Computed values

Calculations on Ge3Ir2S3 [R-3, rhombohedral] (carriers: holes) with full matrix elements in PBEsol, on HSE06's bands yield a hole mobility μh (full matrix elements) of 1500 cm²/Vs.
With full matrix elements in PBEsol, on HSE06's bands, we obtain for Al3Si10P3 [Pmm2, orthorhombic] (carriers: holes) a hole mobility μh (full matrix elements) of 420 cm²/Vs.
With full matrix elements in PBEsol, on HSE06's bands, we obtain for r-BN (carriers: holes) (remark: not converged) a hole mobility μh (full matrix elements) of 130 cm²/Vs.
Calculations on cubic ZrOS (carriers: holes) with full matrix elements in PBEsol, on HSE06's bands yield a hole mobility μh (full matrix elements) of 45 cm²/Vs.
With full matrix elements in PBEsol, on HSE06's bands, we obtain for AgIn5Se8 [P-42m, tetragonal] a hole mobility μh (full matrix elements) of 4 cm²/Vs.
With full matrix elements in PBEsol, on HSE06's bands, we obtain for ordered Mg0.25Zn0.75Se [I-42m, tetragonal] (carriers: holes) a hole mobility μh (full matrix elements) of 57 cm²/Vs.
With full matrix elements in PBEsol, on HSE06's bands, we obtain for ordered W0.5Mo0.5Se1.5S0.5 [P3m1, trigonal] (carriers: holes) a hole mobility μh (full matrix elements) of 820 cm²/Vs.
Calculations on BAs [P42/mnm] (carriers: holes) with full matrix elements in PBEsol, on HSE06's bands yield a hole mobility μh (full matrix elements) of 4300 cm²/Vs.
With full matrix elements in PBEsol, on HSE06's bands, we obtain for InS [Pnnm, orthorhombic] a hole mobility μh (full matrix elements) of 66 cm²/Vs.
With full matrix elements in PBEsol, on HSE06's bands, we obtain for WBSe2S [P3m1] (carriers: holes) a hole mobility μh (full matrix elements) of 470 cm²/Vs.
With full matrix elements in PBEsol, on HSE06's bands, we obtain for CdBe5Se6 [Cm] (carriers: holes) a hole mobility μh (full matrix elements) of 140 cm²/Vs.
With full matrix elements in PBEsol, on HSE06's bands, we obtain for CaAl2Si2-type BaMg2As2 (carriers: holes) a hole mobility μh (full matrix elements) of 71 cm²/Vs.